When a surface Ru atom (bonded to 4 H and 9 Ru; 0.1 Å above the adsorbate-free surface's top heavy atom) beside intact adsorbed CF on H-covered Ru(0001) (θ = 1 ML, fcc sites) (surface coverage 0.99 nm⁻²) is calculated with r2SCAN on r2SCAN+rVV10 geometries (remark: at best metastable, as a reacted form is lower; a bond of the surface opens), the ground-state partial charge on Ru from Bader analysis is 0.19 e and the QTAIM charge of Ru in the presence of the core hole, including the hole's charge is -0.16 e.